Calculated properties

Crystal, System, Method, Remark, Result
gaseous HfCl, name: hafnium monochloride, PBE0-D3(BJ)//ωB97X-D3(BJ), "not checked against measurements; includes a large, rough spin-orbit shift", vertical ionization energy 7.05 eV; adiabatic ionisation potential (AIP) 6.92 eV; adiabatic electron affinity (EA_a) 0.51 eV; VDE (anion) 0.65 eV
gaseous LuI3, name: lutetium triiodide, PBE0-D3(BJ)//ωB97X-D3(BJ), not checked against measurements, vertical ionization energy 9.17 eV; adiabatic ionisation potential (AIP) 8.99 eV; adiabatic electron affinity (EA_a) 1.77 eV
gaseous B2H6, name: diborane, PBE0-D3(BJ)//ωB97X-D3(BJ), -, vertical ionization energy 11.72 eV; adiabatic ionisation potential (AIP) 10.85 eV
gaseous Nb(NMe2)2, name: bis(dimethylamido)niobium, PBE0-D3(BJ)//ωB97X-D3(BJ), not checked against measurements, vertical ionization energy 5.96 eV; adiabatic ionisation potential (AIP) 5.61 eV; vertical electron affinity (VEA) 0.11 eV; adiabatic electron affinity (EA_a) 0.15 eV; VDE (anion) 0.17 eV
gaseous Co(OAc), name: (acetato)cobalt, CCSD(T)//ωB97X-D3(BJ), not checked against measurements; spin-contaminated, vertical ionization energy 7.38 eV; adiabatic ionisation potential (AIP) 7.09 eV; vertical electron affinity (VEA) 1.16 eV; adiabatic electron affinity (rearranged anion) 1.34 eV
gaseous GeH2FCl, name: chlorofluorogermane, ωB97M-V//ωB97X-D3(BJ), -, vertical ionization energy 11.81 eV
gaseous GeMe2, name: dimethylgermanium, CCSD(T)//ωB97X-D3(BJ), not checked against measurements; a structure keeps a stray imaginary mode, vertical ionization energy 8.39 eV; adiabatic ionisation potential (AIP) 7.96 eV; vertical electron affinity (VEA) 0.46 eV; adiabatic electron affinity (EA_a) 0.54 eV
gaseous LaCl3(OMe2), name: trichloro(dimethyl ether)lanthanum, ωB97M-V//ωB97X-D3(BJ), not checked against measurements, vertical ionization energy 10.76 eV; adiabatic ionisation potential (AIP) 9.59 eV; adiabatic electron affinity (EA_a) 0.54 eV; VDE (anion) 1.08 eV
gaseous RuI, name: ruthenium monoiodide, CCSD(T)//ωB97X-D3(BJ), not checked against measurements, vertical ionization energy 7.76 eV; adiabatic ionisation potential (AIP) 7.77 eV; adiabatic electron affinity (EA_a) 1.68 eV
gaseous Nb(OH), name: hydroxoniobium, B2GP-PLYP-D3(BJ)//ωB97X-D3(BJ), not checked against measurements, vertical ionization energy 6.76 eV; adiabatic ionisation potential (AIP) 6.43 eV; vertical electron affinity (VEA) 0.63 eV; adiabatic electron affinity (EA_a) 0.67 eV; VDE (anion) 0.69 eV
gaseous Ru(CO)(PH3), name: carbonyl(phosphine)ruthenium, B2GP-PLYP-D3(BJ)//ωB97X-D3(BJ), not checked against measurements; a ground state's spin is unsure, vertical ionization energy 7.11 eV; adiabatic ionisation potential (AIP) 6.62 eV; adiabatic electron affinity (EA_a) 1.29 eV
gaseous SiMe(SiH3), name: methyl(silyl)silicon, B2GP-PLYP-D3(BJ)//ωB97X-D3(BJ), not checked against measurements, vertical ionization energy 8.10 eV; adiabatic ionisation potential (AIP) 7.55 eV; vertical electron affinity (VEA) 1.06 eV; adiabatic electron affinity (EA_a) 1.26 eV; VDE (anion) 1.37 eV
gaseous TiF3(NH2), name: amidotrifluorotitanium, ωB97M-V//ωB97X-D3(BJ), not checked against measurements, vertical ionization energy 10.90 eV; adiabatic ionisation potential (AIP) 10.13 eV; vertical electron affinity (VEA) 0.43 eV; adiabatic electron affinity (EA_a) 1.29 eV; VDE (anion) 2.06 eV
gaseous LaCl2I, name: dichloroiodolanthanum, PBE0-D3(BJ)//ωB97X-D3(BJ), -, vertical ionization energy 9.60 eV
gaseous Si(NHSiMe3), name: (trimethylsilylamido)silicon, B2GP-PLYP-D3(BJ)//ωB97X-D3(BJ), not checked against measurements, vertical ionization energy 6.40 eV; adiabatic ionisation potential (AIP) 6.09 eV
gaseous YMe, name: methylyttrium, PBE0-D3(BJ)//ωB97X-D3(BJ), not checked against measurements, vertical ionization energy 5.98 eV; adiabatic ionisation potential (AIP) 5.96 eV